According to DFT-r2SCAN, a Zn atom (bonded to 4 O; 3.67 Å from the defect) at an O vacancy holding one H (charge -1; as H on metal; the missing O was bonded to 3 In and 1 Zn; nearest metals In at 1.7 Å, Zn at 2.0 Å, In at 2.5 Å, In at 2.7 Å and In at 2.8 Å) in low-density amorphous structure of InGaZnO₄ at 5.53 grams per cubic centimetre (remark: not checked against measurements; a learned potential made the glass; it may ionize in a larger cell; metals trap two of the electrons, and in HSE06 such forms are almost never as stable as charge +1; without the cell's charged background, about 0.2 eV higher per unit of positive charge; with the core hole its sign may differ) has an initial-state Zn 1s binding-energy shift (relative to its element's mean in the defect-free film) of -0.38 eV and an initial-state Zn 1s binding-energy shift (relative to the same atom without the defect) of -0.32 eV.